DFT results

When orthorhombic CuZn5 (space group #38) is calculated with DFT-r2SCAN, the elastic modulus c44 is 51.2 GPa, the elastic modulus c55 is 68.4 GPa and the elastic modulus c66 is 71.2 GPa.